Mo (space group Im-3m), (750) slab, unreconstructed, vicinal to (110); r2SCAN+rVV10 on rescaled PBEsol geometries (remark: not checked against measurements); WF: 4.5 eV [experiment: Mo (bcc, Im-3m): work function 4.6 eV]
CH3CH(CH2)NC(CH3)NCH(CH3)CH3* on Al/Ni-terminated NiAl(110); r2SCAN+rVV10//rev-vdW-DF2 (remark: the same calculation in rev-vdW-DF2 missed its lab check); formation energy taking CH4(g), NH3(g) and H2(g) as reference states: 6.91 eV
gaseous ZrCl(OH)2, name: chlorodihydroxozirconium; CCSD(T)//ωB97X-D3(BJ) (remark: not checked against measurements); VIE: 7.11 eV; AIE: 6.92 eV; vertical EA: 0.60 eV; adiabatic electron affinity (EA_a): 0.73 eV; vertical detachment energy of the anion: 1.22 eV
acetic acid adsorbed on Co(0001), with a full layer of H in fcc hollows, coverage 1.19 per nm², intact; r2SCAN+rVV10; net Bader charge of the adsorbate: -0.02 e; ΔΦ: -0.23 eV; absolute Hirshfeld spin moment of the adsorbate: 0.00 Bohr magnetons
α-cristobalite SiO2(101) with 4.9 single silanols per nm², etch step (*O)3SiF + HCOOH(g) → (*O)2SiF(OCHO) + *OH (HCOOH breaking the Si-O back bond), 1.63 nm² cell; r2SCAN+rVV10 (remark: charges from the smooth valence density); Σq_Bader (gas-derived atoms, products adsorbed): -0.15 e
reaction Ir(MeCp)(cod)(g) + 5 HCHO(g) → Ir(s) + 19/6 cyclo[C(CH2)CHCHCHCH](g) + 5 H2O(g), cod: 1,5-cyclooctadiene; optB88-vdW//rev-vdW-DF2 (remark: this method missed its lab check, putting depositions too far uphill); reaction energy without zero-point or thermal corrections: -1.49 eV; reaction free energy at 200 °C with each gas at 1 bar: -3.18 eV; reaction free energy at 300 °C with each gas at 1 bar: -3.54 eV; reaction free energy at 400 °C with each gas at 1 bar: -3.90 eV
bare Ru(0001), reaction HfCp(NMe2)3 → Hf(C5H5)(NMe2)2* + NMe2* (HfCp(NMe2)3 = (cyclopentadienyl)tris(dimethylamido)hafnium) at a full inhibitor layer of methanethiol (bound by MeSH → CH3S* + ½ H2; 6.3 per nm²), less one molecule per cell,, 1.57 nm² cell, gas at 10 Pa; transition-state theory on optB88-vdW//r2SCAN+rVV10 (remark: not checked against measurements; the inhibitors move aside, over an unknown barrier; with estimated vibrations); base-10 logarithm of the unimolecular rate constant from the adsorbed state in s⁻¹ at 250 °C: -13.5
H interstitial defect in amorphous InGaZnO4, 168-atom sample no. 7; DD-PBE0 (remark: a learned potential made the glass; not checked against measurements); thermodynamic transition level (+1/-1) below E_C (most favorable site per charge state, only hydride configurations at q = -1): -0.44 eV; (+1/-1) charge transition level below the conduction band minimum, between the most stable site of each charge state: -0.09 eV
L12 Ir3Hf, r2SCAN structure; r2SCAN + Boltzmann transport with a constant mean free path (remark: not checked against measurements); Δρ_⊥/ρ_0 (orbital, averaged over three axes, Bλ = 100 T·nm): 0.87 %; Δρ_⊥/ρ_0 (orbital, averaged over three axes, Bλ = 1000 T·nm): 29 %; orbital LMR at B × MFP = 100 T nm (mean of three axes): 0.39 %; orbital LMR at B × MFP = 1000 T nm (mean of three axes): 7.4 %
wurtzite-structured Ga0.67Sc0.33N(0001) thin film with titanium (0001) top and bottom electrodes shorted together, 8 cation planes thick, ordered alloy with zigzag chains of the rarer cation, hcp Ti strained to fit the film, single domain; spin-polarized r2SCAN+rVV10 on geometries relaxed without spin (remark: the same calculation in HSE06 missed its lab check; an electrode reconstructed; an interface reacted); Schottky barrier for electrons Φ_Bn (P away from the contact): 1.01 eV; electron Schottky barrier height with polarization pointing toward the interface: 1.60 eV; depth of the valence-band maximum below the electrode Fermi level (P away from the interface): 2.47 eV; hole SBH at the interface on the head side of the polarization vector: 1.88 eV
gaseous PN, name: phosphorus mononitride; PBE0-D3(BJ)//ωB97X-D3(BJ) (remark: not checked against measurements); AIE: 11.77 eV; vertical EA: 0.24 eV; adiabatic electron affinity (EA_a): 0.36 eV; vertical detachment energy of the anion: 0.43 eV
[Co(C6H5O7)(H2O)3](aq), octahedral, singlet, ligand bound by 1 alcohol O and 2 carboxyl O, protonated at carboxyl O; ligand, in any protonation state: citrate; B3LYP-D4/C-PCM with 12 explicit outer waters; mean bond length from Co to the ligand's alcohol O: 1.866 Å; d_av(Co–O_carboxyl): 1.882 angstrom; mean Co–O(water) bond distance: 1.945 angstrom; number of H-bonds donated to outer-shell waters: 6; number of solute–outer water hydrogen bonds with the solute as acceptor: 6
adsorbed TaI3 on Si-terminated TaSi2(10-12); optB88-vdW//rev-vdW-DF2 (remark: the same calculation in rev-vdW-DF2 missed its lab check; the surface itself rearranges); binding energy to the surface (negative if bound): -4.98 eV; formation energy E_f with respect to solid tantalum and gaseous HI and H2: -4.84 eV
gaseous BEtCl2, name: dichloro(ethyl)borane; ωB97X-D3(BJ); ZPVE: 1.973 eV
an extra Cu atom in amorphous Ta2O5, mean over cells' lowest sites; r2SCAN+rVV10 on r2SCAN geometries (remark: not checked against measurements; a learned potential made the glass); ε(2+/+) − E_v: 1.89 eV
amorphous In-Ga-Zn oxide (In:Ga:Zn = 1:2:1), O atom (bonded to 1 In and 2 Ga; to 1 In, 1 Ga and 1 Zn without the defect; 1.62 Å from the defect) at an O vacancy (charge +2; the missing O was bonded to 1 In and 2 Ga; nearest metals In at 1.8 Å, Ga at 2.1 Å, Ga at 2.9 Å, Zn at 3.2 Å and Ga at 3.3 Å); r2SCAN (remark: not checked against measurements; a learned potential made the glass; without the cell's charged background, about 0.2 eV higher per unit of positive charge; with the core hole its sign may differ); O 1s binding energy shift in the initial-state approximation, relative to the O mean in the pristine film: 0.43 eV; initial-state O 1s core-level shift (CLS) from the same atom's binding energy in the pristine structure: 0.71 eV
gas-phase ligand exchange Ir(MeCp)(cod) + AlH3 → IrH(cod) + AlH2(MeCp), cod: 1,5-cyclooctadiene; ωB97M-V//ωB97X-D3(BJ) (remark: not checked against measurements; one step's saddle wasn't found in DFT); 298 K enthalpy of the transition structure for elementary step 1 of 2 on the singlet PES relative to infinitely separated reactants: 30.5 kJ/mol
NH2/NH-terminated β-Si3N4(0001) with 6.0 NH2 nm⁻² and 6.0 NH nm⁻², N atom (in ClH7HfN3Si; bonded to 2 H and Hf; accepting an H bond from N) of the adsorbed product of the step Hf-N-H* + SiH2Cl2 → Hf-N-SiH2Cl* + HCl (earlier: HfCl4 binds at N-H and loses Cl as HCl, then NH3 replaces the grafted group's Cl with NH2, releasing HCl (three times)), coverage 0.67 per nm²; PBEsol ΔSCF on r2SCAN+rVV10 geometries (remark: its lab check passed, but had no case like this; the product may have lower forms); N 1s core-electron binding energy (CEBE) from the adsorbate-free substrate's vacuum level on a scale anchored to one measured line: 401.31 eV; N 1s core-level shift with respect to the substrate line: 0.76 eV
the gas-phase dissociation LaO⁺ → La⁺ + O; ωB97M-V//ωB97X-D3(BJ) (remark: not checked against measurements; unsure, as CCSD(T) disagrees; an atom's spin-orbit lowering may be too small); fragmentation energy at 0 K: 8.10 eV
gallium zinc oxide (amorphous, 1 Ga per 1 Zn), O atom (bonded to 1 Ga and 3 Zn; 2.82 Å from the defect) at an O vacancy holding one H (charge -1; as H on metal; the missing O was bonded to 2 Ga and 2 Zn; nearest metals Ga at 1.5 Å, Ga at 1.6 Å, Zn at 1.9 Å, Zn at 2.4 Å and Zn at 2.9 Å); r2SCAN (remark: such values missed their lab check; a learned potential made the glass; metals trap two of the electrons, and in HSE06 such forms are almost never as stable as charge +1); electric quadrupole coupling constant C_Q of the O-17 nucleus: -2.94 MHz; quadrupolar asymmetry parameter η_Q: 0.46
wurtzite AlN with substitutional Be (4.17% of cations) and substitutional O (4.17% of anions), stress-free, one quasi-random Al46Be2N46O2 cell, uniform polarization reversal through the layered hexagonal structure; HSE06 on r2SCAN+rVV10 geometries (remark: not checked against measurements); ferroelectric switching barrier: 225.6 meV per formula unit
one C atom on free-standing graphene with a six-atom hole (one ring) whose 6 rim atoms are replaced by N; r2SCAN+rVV10 (remark: barely checked against measurements); binding energy at the most stable site (relative to the free atom, positive if bound): 4.06 eV
HCl* on Ni/Si-terminated NiSi(111); rev-vdW-DF2; adsorption-induced change in zero-point energy: 0.02 eV; net Bader charge of the adsorbate: -0.06 e; work function change upon adsorption at one adsorbate per 1.16 nm²: 0.16 eV; ω_max of the adsorbate (harmonic): 2444 cm-1
the gas-phase dissociative electron attachment e⁻ + RuI2(CO)2 → RuI2(CO)⁻ + CO; PBE0-D3(BJ)//ωB97X-D3(BJ) (remark: not checked against measurements); thermodynamic threshold energy at 0 K: -1.28 eV